1. MoSe2 doped to 10^18 cm⁻³ with niobium and grown at 900 °C with the anion chemical potential a fraction 0.65 of the way from the anion-poor to the anion-rich limit: VASP (PBEsol with hybrid band edges) base-10 logarithm of the hole concentration per cm³ 17.32, acceptor depth 0.147 eV, log₁₀(solubility/cm⁻³) 20.56, supersaturation Δμ -1.16 eV
2. BaNiGe in Pnma, (100) surface, no spin: DFT-r2SCAN surface energy 0.73 J/m²